{"compound": "Na2LiN3O6", "space_group": "Imm2", "method": "DFT-PBE", "remark": "doubtful: the cell and its end members may not have kept one structure", "excess enthalpy over a mechanical mixture of Imm2 NaNO2 and Imm2 LiNO2 [meV atom⁻¹]": 10.62}
{"compound": "ZrMoS4", "space_group": "Pmmn", "method": "MACE-MPA-0 (machine-learned potential)", "remark": "doubtful: it includes the strain energy of another functional's geometry", "heat of formation [eV/atom]": -1.0}
{"compound": "Zr2TiSnO8", "space_group": "I-4m2", "method": "DFT-PBE", "electron effective mass m* [m_e]": 0.78}
{"compound": "lime (calcium oxide)", "observed": "formation enthalpy = -635.1 kJ/mol, or -3.291 eV/atom (cubic, 298 K)", "method": "DFT-PBEsol", "heat of formation [eV/atom]": -3.1}
{"compound": "(0001) phenacite-type germanium nitride surface", "system": "7.7 Å thick", "method": "PET-OMat-S (machine-learned potential)", "γ_surf [J/m^2]": 2.0}
{"compound": "dititanium carbide", "space_group": "Fd-3m", "method": "PET-OMat-S (machine-learned potential)", "volume [Å³ per atom]": 13}
{"compound": "InGa3Se4", "space_group": "P3m1", "system": "Sn_In, sublattice concentration 1/4", "method": "rVV10", "substitution energy E_sub [eV]": 0.9}
{"compound": "WGeSi", "space_group": "I4mm", "system": "Ti_W, sublattice concentration 1/9", "method": "PET-OMat-S (machine-learned potential)", "substitution energy E_sub [eV]": -0.9}
{"compound": "(001) Sc4InN5 surface", "space_group": "I4/m", "system": "9.1 Å thick", "method": "DFT (LDA)", "remark": "doubtful: it includes the strain energy of another functional's geometry", "γ_surf [J/m^2]": 1.4}
{"compound": "HfSi4C5", "space_group": "Imm2", "method": "MACE-MPA-0 (machine-learned potential)", "volume [Å³ per atom]": 11}
{"compound": "Bi2InSbTe6", "space_group": "Cm", "system": "2D sheet, 2-layer-thick film", "method": "DFT (LDA)", "remark": "doubtful", "ionization energy [eV]": 5.1}
{"compound": "NaLiBa2H6", "space_group": "I4/mmm", "method": "DFT-HSE06", "calculated electronic band gap [eV]": 3.0}